According to DFT (r2SCAN), the N-La pair (N_{O}–La_{Zr}) in HfZrO4 (Pc) (polar orthorhombic polymorph, (001) planes occupied alternately by hafnium and zirconium, defect of net charge +2 at the oxygen position 2.04 to 2.13 Å from 2 Hf and 2.17 Å from 1 Zr) (remark: such values missed their lab check, which had only other elements) has an initial-state Zr 3d binding-energy shift from the perfect crystal (one atom 4.6 Å from the defect's centre) of 0.54 eV. According to DFT (r2SCAN), Al on Zr's site next to Hf on Zr's site in monoclinic ZrO2 (P21/c) (charge -1) (remark: such values missed their lab check, which had only other elements) has an initial-state Zr 3d binding-energy shift from the perfect crystal (mean over 2 atoms 3.2 Å from the defect's centre) of -0.20 eV, an initial-state Zr 3d binding-energy shift from the perfect crystal (one atom 4.6 Å from the defect's centre) of -0.35 eV and an initial-state Zr 3d binding-energy shift from the perfect crystal (one atom 5.2 Å from the defect's centre) of -0.34 eV.